DFT results

Task: estimate the r2SCAN result for monoclinic TiPt2PdSi4 (space group Pm, monoclinic) (-3% (001) biaxial strain).
Answer: longest center-to-vertex distance in the Si coordination polyhedron 2.666 Å and out-of-plane strain ε_⊥ for the (001) orientation 3.001 %

Task: estimate the PBEsol result for monoclinic Ge15Si (space group Pm, monoclinic) (under uniaxial strain of -3% in the [010] direction).
Answer: longest center-to-vertex distance in the Si coordination polyhedron 2.428 Å and mean strain normal to the load axis 0.632 %

Q: What does PBE give for monoclinic ScInSi2O7 (space group C2, monoclinic) (under uniaxial strain of +3% in the [010] direction)?
A: The longest center-to-vertex distance in the Si coordination polyhedron is 1.658 Å and the mean strain normal to the load axis is -0.959 %.

Q: What does PBE give for sinoite (disilicon dinitride oxide) (under uniaxial strain of +2% in the [100] direction)?
A: The longest center-to-vertex distance in the Si coordination polyhedron is 1.745 Å and the mean strain normal to the load axis is -0.466 %.

Q: What does PBE give for HfTi3Si8 (space group C222)?
A: The longest center-to-vertex distance in the Si coordination polyhedron is 3.314 Å.

Q: What does PBE give for HfTiSi4 (space group F222) (+1% uniaxial strain along [001])?
A: The longest center-to-vertex distance in the Si coordination polyhedron is 3.317 Å and the mean strain normal to the load axis is -0.150 %.

Q: What does PBEsol give for monoclinic Zn2GeSiN4 (space group Pc, monoclinic) (under uniaxial strain of +2.4% in the [001] direction)?
A: The longest center-to-vertex distance in the Si coordination polyhedron is 1.784 Å and the mean strain normal to the load axis is -0.575 %.

Q: What does r2SCAN give for monoclinic titanium orthosilicate (space group C2, monoclinic) (under uniaxial strain of +1.5% in the [001] direction)?
A: The longest center-to-vertex distance in the Si coordination polyhedron is 1.617 Å and the mean strain normal to the load axis is 0.430 %.